Calculated properties

compound, case, method, kinetic energy of the F along the normal (at 75.25 fs) [eV]
bare p(2×2) buckled-dimer (100) surface of silicon modified by adding 6.8 HF per square nanometer, "recoil ejection of F from the surface, 8.629 eV primary knock-on atom F in the topmost position, 1 F–Si bond to the slab, directed along the normal toward vacuum, 1.18 nm² cell, 0 K, one simulation", r²SCAN molecular dynamics, 0.70